First-principles data

Within DFT-r2SCAN, a neutral Ru vacancy in RuCo2Ni (space group P4/mmm) (32-atom cell) is found to have a density of states within about 0.4 eV of the Fermi level of 0.868 states/eV per atom, a spin polarisation near the Fermi level of -37.00 %, a net spin moment of the cell of 47.19 μB and a largest spin moment on one atom of 2.079 μB. Within DFT-PBEsol, C-site B (next to 4 Nb and 1 Ta) in ordered Ta<sub>0.5</sub>Nb<sub>0.5</sub>C (space group #164) (sublattice concentration 1/16) (remark: doubtful) is found to have a density of states within about 0.4 eV of the Fermi level of 0.376 states/eV per atom. Mo<sub>2</sub>Co<sub>2</sub>IrSi<sub>4</sub> (space group #8) was studied in DFT (LDA) (remark: doubtful: it includes the strain energy of another functional's geometry), where its energy of mixing from Mo2Co3Si4 and Mo2Ir3Si4 in the Imm2 structure equals 26.38 meV/atom. Sn-site Cd in IrSn (space group #164) (sublattice concentration 1/18) was studied in DFT-PBEsol, where its density of states within about 0.4 eV of the Fermi level equals 0.461 states/eV per atom. A (111)-cut slab of Mg<sub>3</sub>Ga (approx. thickness 12 Å, Y instead of the outermost Ga) was studied in DFT-r2SCAN, where its calculated band gap equals 0.00 eV. Within LAK, neutral interstitial Sr in SrMgIrO<sub>6</sub> (space group #149) (vs. pure elements, 27 atoms/cell) (remark: doubtful: it includes the strain energy of another functional's geometry) is found to have a formation energy of -5.79 eV. The (11-20) surface of Mg4IrRhGe2 (space group P-6m2) (4.3 Å film) was studied in DFT-r2SCAN, where its work function equals 3.83 eV. CsRb<sub>2</sub>Au<sub>3</sub>As<sub>2</sub> (space group #12) was studied in DFT-r2SCAN, where its median energy of the optical transitions equals 3.656 eV.